Simulation summary

Formula, Symmetry, System, Method, Result
trigonal Te, P3221, "Bi substituting for Te, under +1.6% of biaxial strain in the (0001) plane, 11.1% Bi", rev-vdW-DF2, lattice constant c 5.840 Å; mean distance from the doped site to its 2 nearest neighbours 3.058 Å; change in volume per atom -1.640 %
Sc2GaN3, "P-3m1, trigonal", "(10-10) surface, 8.1-Å-thick slab", DFT (PBEsol), surface energy 2.87 J/m²